First-principles data

Q: What does r²SCAN+D3(BJ) give for In2AlSe4 in I-4, #82 (remark: doubtful: it includes the strain energy of another functional's geometry)?
A: The E_f is -0.69 eV/atom.

Task: estimate the hybrid DFT (HSE06) result for SnCd4SSe4 in R3m (remark: doubtful: it includes the strain energy of another functional's geometry).
Answer: E_f -0.55 eV/atom

Task: estimate the DFT (PBEsol) result for Ti3TaCo4Cu4 in Pmm2.
Answer: E_f -0.09 eV/atom

Task: estimate the DFT (r2SCAN) result for Ta5C4N in R-3m, #166.
Answer: E_f -0.80 eV/atom

Task: estimate the rVV10 result for WGe in P4/nmm, #129.
Answer: E_f 0.15 eV/atom

Q: What does MACE-MPA-0 (machine-learned potential) give for Ta4Fe5Ge in P4/mmm?
A: The E_f is -0.14 eV/atom.

Task: estimate the r²SCAN+rVV10 result for SnSSe in Pm, #6.
Answer: E_f -0.50 eV/atom

Q: What does PET-OMat-S (machine-learned potential) give for Cu6S5Se in C222?
A: The E_f is -0.18 eV/atom.

Q: What does DFT (r2SCAN) give for CuPtCo2O4 in P2/m, #10?
A: The E_f is -1.09 eV/atom.

Task: estimate the DFT (PBEsol) result for Pb2ScBiO6 in Fm-3m, #225.
Answer: E_f -1.60 eV/atom

Q: What does hybrid DFT (HSE06) give for Ti3TaNb2GeSi2 in Amm2 (remark: doubtful: it includes the strain energy of another functional's geometry)?
A: The E_f is -0.71 eV/atom.

Task: estimate the DFT (PBEsol) result for SbTeO in I4/mmm, #139.
Answer: E_f -0.63 eV/atom

Task: estimate the vdW-DF result for Sn3Si13 in R3m, #160 (remark: doubtful: it includes the strain energy of another functional's geometry).
Answer: E_f 0.16 eV/atom

Task: estimate the DFT (PBEsol) result for SnCuO2 in P21/m, #11.
Answer: E_f -0.92 eV/atom

Task: estimate the WC result for MgScHf in I4mm, #107.
Answer: E_f -0.01 eV/atom

Task: estimate the DFT (r2SCAN) result for Rb2SeCl4Br2 in I4/mmm, #139.
Answer: E_f -1.26 eV/atom